{"formula": "Ga₉Mg₃Zn₂", "sg": "Immm", "xc": "DFT-r2SCAN", "average Bader charge of Mg [e]": 1.55, "average Bader charge of Zn [e]": -0.15, "average Bader charge of Ga [e]": -0.48}